cobalt metal (space group P6<sub>3</sub>/mmc), uniaxial tension along [0001] superimposed on a constant hydrostatic tensile stress of 2 GPa, other stress components relaxed, stress and strain relative to the hydrostatic state | DFT (PBEsol) (remark: past the first instability in PBEsol) | magnetic moment per 2-atom cell at 27.5% tensile strain 3.51 Bohr magnetons | magnetic moment per 2-atom cell at 30% tensile strain 3.52 Bohr magnetons | magnetic moment per 2-atom cell at 32.5% tensile strain 3.54 Bohr magnetons